| formula | symmetry | system | method | remark | result |
|---|---|---|---|---|---|
| gas-phase Mo(CO)5 + HCl → MoHCl(CO)5 oxidative addition transition state | - | on the singlet surface | ωB97X-D3(BJ) | - | Cl-H distance (breaking bond) 1.74 Å; Cl-H Mayer bond order (breaking bond) 0.31; Mo-Cl distance (forming bond) 2.54 Å; Mo-Cl Mayer bond order (forming bond) 0.68; Mo-H distance (forming bond) 1.74 Å; Mo-H Mayer bond order (forming bond) 0.49 |
| single gas-phase pair of neutral Ni and Ag atoms | - | lowest state found, impact parameter b = 0, vs. Ecm | scalar-relativistic ωB97M-V | not checked against measurements | distance of closest approach (at 1000 eV) 0.610 Å; distance of closest approach (at 3000 eV) 0.4389 Å |
| monoclinic RhSi (rhodium silicide) | P2_1/c, #14 | r²SCAN geometry, a < b < c setting | PBEsol + Boltzmann transport with a constant mean free path | the same calculation in r2SCAN missed its lab check | ordinary weak-field Hall coefficient at 295 K (negative if electron-like) (averaged over directions) 8.09 ×10⁻¹⁰ m³/C |
| the gas-phase reaction Se(SMe)2 → Se(SMe) + SMe | - | - | ωB97M-V//PBE0-D3(BJ) | not checked against measurements | bond dissociation enthalpy at 298 K 204.4 kJ/mol; Gibbs energy of reaction at 298 K and 1 bar 154 kJ/mol; Gibbs energy of reaction at 500 K and 1 bar 119 kJ/mol; Gibbs energy of reaction at 700 K and 1 bar 84 kJ/mol |
| Ta2N | P-31m | H trapped at a vacancy of N, the lowest of the inequivalent N sites, H next to 6 Ta | r2SCAN+rVV10 on rescaled r2SCAN geometries | not checked against measurements | binding energy of interstitial H to the vacancy (positive if they attract, without zero-point energy) 0.68 eV; binding energy of interstitial H to the vacancy (positive if they attract, with zero-point energy from r2SCAN) 0.67 eV |
| gaseous SbH2(NHMe) | - | name: dihydrido(methylamido)antimony | ωB97M-V//ωB97X-D3(BJ) | - | change in the cation's energy on relaxing from the neutral's geometry -0.75 eV |
| clean Si(001)-(2×1) surface | - | band of the C-Si stretch of SiH bonded to C and two Cl (mixed with the skeletal bend at C bonded to four Si; one mode per cell) at the reacting site after the step SiH2Cl2(g) → SiHCl2* + H* (at the two atoms of one dimer (bare Si and bare C)), lateral cell size 2.4 nm² | r2SCAN+rVV10 | the product may have lower forms | mean length of the stretching bonds 1.854 Å; Cartesian force constant between the bond's two atoms (along the bond) 13.5 eV/Å²; share of the named motion in the band 46 % |
| reactant complex of the gas-phase ligand exchange Cu(hfac)(vtms) + AlH3 → CuH(vtms) + AlH2(hfac) | - | singlet; hfac: hexafluoroacetylacetonate, vtms: vinyltrimethylsilane, SiC5H12 | PW6B95-D3(BJ)//ωB97X-D3(BJ) | not checked against measurements | enthalpy at 298 K relative to the separated reactants -69.0 kJ/mol |
| vitreous HfAl2O5 | - | reaction Al-O + H2O → Al-OH + H-O of one molecule with one Al-O bond, lowest among the bonds of this kind examined | r2SCAN+rVV10 | this method missed its lab check on reaction energies; a learned potential made the glass; the search is unsure in glasses with a metal; the attacked bond doesn't fully break | reaction energy (from the free gas and the empty glass, negative if favourable) -0.92 eV |
| surface step Si3H8* + Br* ⟶ SiH3SiH2SiH2* + HBr* on tetragonal WSi2(112) terminated by Si | - | - | rev-vdW-DF2 | not checked against measurements | reaction energy (each species adsorbed separately) 0.61 eV |
| a-Ta2O5 (4.7 OH/nm²) | - | reaction [C5H7O2]* + Hf(NMe2)4 → NMe2* + [C5H7O2]Hf(NMe2)3* (Hf(NMe2)4 = tetrakis(dimethylamido)hafnium) at a full inhibitor layer of acetylacetone (enol) (bound by Hacac + OH* → C5H7O2* + H2O; 3.1 per nm²), less one molecule per cell,, lateral cell area: 1.27 nm² | ωB97M-V//r2SCAN+rVV10 | not checked against measurements; from a constrained structure, not a true saddle; one patch of a glass that a learned potential made; the slab has a lower form | transition-state energy (relative to the separated reactants) -1.22 eV |
| amorphous In-Ga-Zn oxide (In:Ga:Zn = 1:3:2) | - | In atom (bonded to 5 O at 2.03 to 2.40 Å), defect-free, quenched sample 1 | HSE06 on r2SCAN geometries | such values missed their lab check, which had only other elements; a learned potential made the glass | quadrupole coupling C_Q of ¹¹⁵In -282 MHz |
| GeCl2(ads) on clean Cu(111) | - | molecular adsorption, coverage 1.14 nm⁻² | vdW-DF2 | the same calculation in r2SCAN+rVV10 missed its lab check; at best metastable, as a reacted form is lower in r2SCAN+rVV10 | adsorption energy (negative if bound) -0.90 eV |
| a-InGaZnO4 at a low density of 5.24 g/cm³ | - | O atom (bonded to 2 In and 1 Ga; to 3 In and 1 Ga without the defect; 3.14 Å from the defect) at an O vacancy holding one H (charge -1; as H on metal; the missing O was bonded to 1 In, 2 Ga and 1 Zn; nearest metals Zn at 1.6 Å, In at 2.0 Å, Ga at 2.3 Å, In at 3.2 Å and Ga at 3.4 Å) | DFT-r2SCAN | such values missed their lab check; a learned potential made the glass; it may ionize in a larger cell; metals trap two of the electrons, and in HSE06 such forms are almost never as stable as charge +1 | quadrupole coupling C_Q of ¹⁷O 4.43 MHz; field-gradient asymmetry η 0.46 |
| AlN (aluminum nitride) | P6_3mc, #186 | ordered substitutional alloy with S occupying 1/8 of the N sites, wurtzite phase, neutral Al8N7S cell with P3m1 symmetry, under uniaxial tensile stress in the [0001] direction | DFT-r2SCAN | run without spin, though a magnetic state lies lower at the highest stress; on a k-mesh that may miss the band edges | calculated band gap (from the highest filled to the lowest empty level, so zero if the guest adds carriers, at 11.8% tensile strain) 0.00 eV; calculated band gap (from the highest filled to the lowest empty level, so zero if the guest adds carriers, at 12.5% tensile strain) 0.00 eV; calculated band gap (from the highest filled to the lowest empty level, so zero if the guest adds carriers, at 13.1% tensile strain) 0.00 eV; calculated band gap (from the highest filled to the lowest empty level, so zero if the guest adds carriers, at 15% tensile strain) 0.00 eV |
| the gas-phase dissociative electron attachment e⁻ + Ru(allyl)I(CO)3 → Ru(allyl)(CO)3⁻ + I | - | - | ωB97M-V//ωB97X-D3(BJ) | not checked against measurements | thermochemical threshold energy at 0 K 0.49 eV |
| ZrO2 in the tetragonal P42/nmc structure with Sr replacing 3.12% of the cations, charge-balanced by vacancies on 1.56% of the O sites | - | epitaxially strained to the (001) plane of the polar phase at 0% biaxial strain, in its own lowest-energy orientation, single Zr31SrO63 SQS | r2SCAN+rVV10 | this method missed its lab check | energy relative to the polar Pca21 film 25.5 meV per formula unit |
| reaction IrH(PF3)4(g) + 23/3 NH3(g) → Ir(s) + 23/6 N2(g) + 4 PH3(g) + 12 HF(g) | - | - | rev-vdW-DF2 | this method missed its lab check, putting depositions too far uphill | electronic reaction energy 14.07 eV; reaction free energy with each gas at 1 bar (200 °C) 4.67 eV; reaction free energy with each gas at 1 bar (300 °C) 3.05 eV; reaction free energy with each gas at 1 bar (400 °C) 1.42 eV |
| a-SiCN:H (39 at.% H, Si36N22C28H54) | - | reaction Si-C + HCl → Si-Cl + H-C of one molecule with one Si-C bond, one typical bond, r(Si–C) = 1.91 Å, CN(attacked Si) = 1 N + 3 C, CN(leaving C) = 4 Si, θ at C = 99°, 102°, 108° relative to the bond | r2SCAN+rVV10 | the glass is a bond-switching model | calculated gap of the cell at Γ (before the molecule comes) 3.89 eV |
| the gas-phase reaction TeCl(OMe) → TeCl + OMe | - | - | a collision-limit estimate on r2SCAN-D4//PBE0-D3(BJ) | not checked against measurements; spin-orbit coupling is treated only roughly | log10 of an upper bound on the high-pressure rate constant in s⁻¹ (200 °C) -4.8; log10 of an upper bound on the high-pressure rate constant in s⁻¹ (300 °C) -1.0; log10 of an upper bound on the high-pressure rate constant in s⁻¹ (400 °C) 1.8 |
| gas-phase formation of Mo(SiH3)Cl3 and HCl from MoCl4 and SiH4 by silylation | - | - | CCSD(T)//ωB97X-D3(BJ) | not checked against measurements; its basis overbinds saddles with such heavy atoms, so the barrier is probably too low | activation enthalpy at 298 K (from separated reactants, triplet path) 130.5 kJ/mol |
| gaseous Ir(dmae) | - | name: (2-dimethylaminoethoxo)iridium | binary-encounter-Bethe (BEB) theory on Hartree-Fock orbitals with an ωB97M-V threshold | not checked against measurements; Hartree-Fock's electronic state may differ from DFT's | peak total electron-impact ionization cross section 22.2 Å²; electron energy at the peak of the ionization cross section 74 eV |
| reaction AlH(NCO)(g) + e⁻ → AlH⁺(g) + NCO(g) + 2e⁻ | - | - | PBE0-D3(BJ)//ωB97X-D3(BJ) | not checked against measurements | thermochemical threshold energy at 0 K 12.04 eV |
| monoclinic (P21/c) ZrO2 with Ce on 6.25% of the cation sites | - | clamped to the polar phase's (001) plane at -3% biaxial strain, in its own lowest orientation, one quasi-random Zr30Ce2O64 cell | r2SCAN+rVV10 | the monoclinic phase is strongly distorted | effective coordination number of Ce 6.5; mean bond length of Ce 2.230 Å; effective coordination number of Zr 6.5; mean bond length of Zr 2.117 Å; effective coordination number of O 3.3; mean bond length of O 2.125 Å |